{"formula": "trigonal Mn₂N", "sg": "P3̄1m, trigonal", "case": "UUD spin structure", "experimental value": "Mn2N (ξ-Fe2N type, Pbcn): ordered moment = 1.4 μB (for Mn, 230 K, neutron diffraction)", "xc": "AM05", "largest single-site spin moment (m_max) [μ_B]": 1.528}
{"formula": "CrAs2", "sg": "Pnnm", "case": "spins up-down-up-down", "xc": "HSE12s", "largest single-site spin moment (m_max) [μ_B]": 3.198}
{"formula": "trigonal Al₂TiLa₃O₉", "sg": "P3̄m1, trigonal", "xc": "hybrid DFT (HSE06)", "largest single-site spin moment (m_max) [μ_B]": 0.818}
{"formula": "rhombohedral ReF₆", "sg": "R3̄, rhombohedral", "xc": "r2SCAN+D3(BJ)", "largest single-site spin moment (m_max) [μ_B]": 0.530}
{"formula": "orthorhombic Al₄Pt₅PdCe₂", "sg": "Cmmm, orthorhombic", "xc": "rev-vdW-DF2+SOC", "largest single-site spin moment (m_max) [μ_B]": 0.589, "largest absolute orbital contribution to an atom's magnetic moment [μ_B]": 0.732}
{"formula": "rhombohedral Zn₃MnTe₄", "sg": "R3m, rhombohedral", "case": "parallel spins", "xc": "hybrid DFT (HSE06)", "largest single-site spin moment (m_max) [μ_B]": 4.429}
{"formula": "trigonal VTi₃S₃Se₅", "sg": "P3m1, trigonal", "case": "uniaxially strained by +3% along [11̄00], zero transverse strain", "xc": "HSE06+D3(BJ)", "largest single-site spin moment (m_max) [μ_B]": 1.288}
{"formula": "TiMoTaO6", "sg": "P-31c", "case": "+3% uniaxial strain along [11-20]", "xc": "DFT (r2SCAN)", "largest single-site spin moment (m_max) [μ_B]": 2.422, "elastic strain energy [meV/atom]": 8.510, "axial stress under uniaxial loading (tensile positive) [GPa]": 8.339}
{"formula": "Nb2RuIrO8", "sg": "Imm2", "xc": "DFT (r2SCAN)", "largest single-site spin moment (m_max) [μ_B]": 0.725}
{"formula": "Sr2MnBr6", "sg": "R-3", "case": "on the lattice of Ca2MnBr6", "xc": "HLE17", "largest single-site spin moment (m_max) [μ_B]": 4.583}
{"formula": "tetragonal Fe₅Ta₄Ti", "sg": "P4/mmm, tetragonal", "case": "+2.4% isotropic strain within the (001) plane", "xc": "DFT (PBEsol)", "largest single-site spin moment (m_max) [μ_B]": 1.100, "average in-plane stress (tensile positive) [GPa]": 7.627}
{"formula": "trigonal ZnEu₂H₆", "sg": "P3̄m1, trigonal", "xc": "HSEsol", "largest single-site spin moment (m_max) [μ_B]": 6.706}
{"formula": "tetragonal RuCs₂Cl₂Br₄", "sg": "I4/mmm, tetragonal", "xc": "v2-sregTM", "largest single-site spin moment (m_max) [μ_B]": 1.495}
{"formula": "rhombohedral V₃ZrO₆", "sg": "R3̄, rhombohedral", "case": "keeping the ZrNb₃O₆ lattice", "xc": "hybrid DFT (HSE06)", "largest single-site spin moment (m_max) [μ_B]": 1.878}
{"formula": "rhombohedral OsCsF₆", "sg": "R3̄m, rhombohedral", "case": "uniaxially strained by +1% along [11̄00], zero transverse strain", "xc": "DFT (r2SCAN)", "largest single-site spin moment (m_max) [μ_B]": 2.286, "elastic strain energy [meV/atom]": -0.163, "axial stress under uniaxial loading (tensile positive) [GPa]": 0.331}
{"formula": "rhombohedral MnNa₂TeO₆", "sg": "R3, rhombohedral", "case": "FM state", "xc": "hybrid DFT (HSE06)", "largest single-site spin moment (m_max) [μ_B]": 2.961}
{"formula": "hexagonal GaU", "sg": "P6̄m2, hexagonal", "xc": "DFT (LDA)", "remark": "doubtful", "largest single-site spin moment (m_max) [μ_B]": 0.000}
{"formula": "monoclinic CoGeF₄", "sg": "C2/c, monoclinic", "case": "P = 3 GPa", "xc": "DFT (LDA)", "largest single-site spin moment (m_max) [μ_B]": 2.720}
{"formula": "Na2CuF4", "sg": "P21/c", "case": "-1.2% biaxial strain in the (010) plane", "xc": "DFT (r2SCAN)", "largest single-site spin moment (m_max) [μ_B]": 0.760}
{"formula": "TiMn2Se6", "sg": "P-3m1", "xc": "hybrid DFT (HSE06)", "largest single-site spin moment (m_max) [μ_B]": 3.720}
{"formula": "triclinic C₁₂H₁₂F₄CuN₂", "sg": "P1̄, triclinic", "xc": "rVV10", "remark": "doubtful: two programs disagree under rVV10", "largest single-site spin moment (m_max) [μ_B]": 0.681}
{"formula": "NaTi2Cl6", "sg": "P-31m", "xc": "PBEsol+SOC", "largest single-site spin moment (m_max) [μ_B]": 1.205, "largest absolute orbital contribution to an atom's magnetic moment [μ_B]": 0.030}
{"formula": "rhombohedral Sn₂NiMgO₆", "sg": "R3, rhombohedral", "case": "AFM, alternating (101̄0) planes", "xc": "DFT (PBEsol)", "largest single-site spin moment (m_max) [μ_B]": 1.561, "energy with respect to the ferromagnetically initialized state [meV per Ni atom]": -3.49}
{"formula": "trigonal Al₁₀WTi", "sg": "P312, trigonal", "case": "(0001) plane strained biaxially by +1.5%, remaining dimensions unchanged", "xc": "DFT (PBEsol)", "remark": "doubtful", "largest single-site spin moment (m_max) [μ_B]": 0.303}